Simulation summary

B diffusion along the Σ5 (001) twist grain boundary in bcc W by r2SCAN meta-GGA (remark: this method missed its lab check) -> migration barrier of the interstitial B (along [310]) 2.27 eV, migration barrier of the interstitial B (along [-130]) 2.27 eV
diffusion of B along the Σ9 (221)[1-10] symmetric tilt grain boundary of fcc Ir by DFT (PBEsol) (remark: the same calculation in r2SCAN missed its lab check) -> migration barrier of the interstitial B (along [1-10]) 0.36 eV, migration barrier of the interstitial B (along [11-4]) 3.57 eV